- iron tantalum telluride FeTaTe₃ (P2₁/m), for T = 300 K: r2SCAN+rVV10 median speed of the phonons responsible for heat conduction along the hardest heat-flow direction 0.91 km s⁻¹, median relaxation time of heat-carrying phonons along the lowest-κ direction 79 ps
- In₂TeSe₂ (I4₁md): r²SCAN (remark: signs depend on the cell's orientation) second-order non-linear optical coefficient d33 15.8 pm/V, second-order non-linear optical coefficient d31 -3.83 pm/V